Simulation summary

Calculations on gaseous Zn(tBu)2 (name: bis(tert-butyl)zinc) with binary-encounter-Bethe (BEB) theory on G0W0 levels//ωB97X-D3(BJ) (remark: this method missed its lab check) yield a maximum total electron-impact ionization cross section of 27.1 Å². Calculations on gaseous Sn(CH2tBu)Cl3 (name: trichloro(neopentyl)tin) with binary-encounter-Bethe (BEB) theory on G0W0 levels//ωB97X-D3(BJ) (remark: this method missed its lab check) yield a maximum total electron-impact ionization cross section of 27.8 Å². Calculations on gaseous AlH(OSiMe3) (name: hydrido(trimethylsiloxo)aluminium) with binary-encounter-Bethe (BEB) theory on Hartree-Fock orbitals with an ωB97M-V threshold (remark: this method missed its lab check) yield a maximum total electron-impact ionization cross section of 16.4 Å². With binary-encounter-Bethe (BEB) theory on G0W0 levels//ωB97X-D3(BJ), we obtain for gaseous HfCl3(NEtMe) (name: trichloro(ethylmethylamido)hafnium) (remark: not checked against measurements) a maximum total electron-impact ionization cross section of 25.2 Å² and an electron impact energy at maximum σ_ion of 71 eV.